DFT-r2SCAN run on CaLaNi2As2 [P-3m1] finished: absolute value of eQV_zz/h at the lanthanum nucleus = 23.9 MHz, highest NQR transition frequency for La = 5.12 MHz, EFG V_zz (Ni) = 3.21 ×10²¹ V/m², EFG asymmetry (Ni) = 0.00, absolute value of eQV_zz/h at the nickel nucleus = 12.6 MHz, highest NQR transition frequency for Ni = 6.29 MHz
r2SCAN+U run on tetragonal BaMg30NiO32 [P4/mmm, no. 123] finished: absolute value of eQV_zz/h at the nickel nucleus = 59.1 MHz, highest NQR transition frequency for Ni = 29.6 MHz
DFT-r2SCAN run on CrNi4Cu [P4/mmm] finished: absolute value of eQV_zz/h at the copper nucleus = 1.71 MHz, highest NQR transition frequency for Cu = 0.858 MHz
DFT-r2SCAN run on LaZnGa2Al [I-4m2] finished: absolute value of eQV_zz/h at the zinc nucleus = 9.70 MHz, highest NQR transition frequency for Zn = 2.91 MHz, EFG V_zz (Ga) = 2.01 ×10²¹ V/m², EFG asymmetry (Ga) = 0.44, absolute value of eQV_zz/h at the gallium nucleus = 8.31 MHz, highest NQR transition frequency for Ga = 4.28 MHz
DFT-r2SCAN run on hexagonal SrRuGe3 [P6_3/mmc, no. 194] finished: absolute value of eQV_zz/h at the ruthenium nucleus = 50.5 MHz, highest NQR transition frequency for Ru = 15.2 MHz, EFG V_zz (Ge) = -2.76 ×10²¹ V/m², EFG asymmetry (Ge) = 0.43, absolute value of eQV_zz/h at the germanium nucleus = 13.1 MHz, highest NQR transition frequency for Ge = 2.14 MHz
DFT-r2SCAN run on rhombohedral K2Ta3WO12 [R-3m, no. 166] finished: absolute value of eQV_zz/h at the tantalum nucleus = 501 MHz, highest NQR transition frequency for Ta = 107 MHz, EFG V_zz (W) = -3.69 ×10²¹ V/m², EFG asymmetry (W) = 0.00
DFT-r2SCAN run on tetragonal Ta3V2Ru [P4/mmm, no. 123] finished: absolute value of eQV_zz/h at the ruthenium nucleus = 58.8 MHz, highest NQR transition frequency for Ru = 17.6 MHz
DFT-r2SCAN run on pyrochlore Lu2Ge2O7 [Fd-3m, no. 227] finished: absolute value of eQV_zz/h at the germanium nucleus = 8.97 MHz, highest NQR transition frequency for Ge = 1.50 MHz
DFT-r2SCAN run on SrNiRhCu [R3m] finished: absolute value of eQV_zz/h at the nickel nucleus = 26.5 MHz, highest NQR transition frequency for Ni = 13.2 MHz, EFG V_zz (Rh) = -1.80 ×10²¹ V/m², EFG asymmetry (Rh) = 0.00, EFG V_zz (Cu) = 5.58 ×10²¹ V/m², EFG asymmetry (Cu) = 0.00
DFT-r2SCAN run on orthorhombic SrMgAl [Pnma, no. 62] finished: absolute value of eQV_zz/h at the magnesium nucleus = 2.23 MHz, highest NQR transition frequency for Mg = 0.660 MHz, EFG V_zz (Al) = 0.95 ×10²¹ V/m², EFG asymmetry (Al) = 0.79, absolute value of eQV_zz/h at the aluminum nucleus = 3.37 MHz, highest NQR transition frequency for Al = 0.924 MHz
r2SCAN+rVV10 run on hexagonal Bi3OTe3 [P6_3/m, no. 176] finished: absolute value of eQV_zz/h at the oxygen nucleus = 5.76 MHz, highest NQR transition frequency for O = 1.73 MHz, EFG V_zz (Te) = -16.6 ×10²¹ V/m², EFG asymmetry (Te) = 0.75
r2SCAN+rVV10 run on Rb2ThBr2Cl4 [I4/mmm] finished: absolute value of eQV_zz/h at the thorium nucleus = 1045 MHz, highest NQR transition frequency for Th = 314 MHz, EFG V_zz (Br) = 0.99 ×10²¹ V/m², EFG asymmetry (Br) = 0.00, absolute value of eQV_zz/h at the bromine nucleus = 7.35 MHz, highest NQR transition frequency for Br = 3.68 MHz